DFT results

Ti3S2Se4 (P-3m1) | rVV10 | volume per atom: 21.6 Å^3/atom
Al3BN4 (No. 215), +0.5% equibiaxial strain in (110) | r2SCAN meta-GGA (remark: without LO-TO splitting) | top zone-centre optical mode: 781 cm⁻¹
AgCa2Br5 (C2/c) | DFT (PBEsol) | Θ_D (elastic): 154.7 K
HfTiMoNi (F-43m) | DFT (PBEsol) | volume per atom: 15.3 Å^3/atom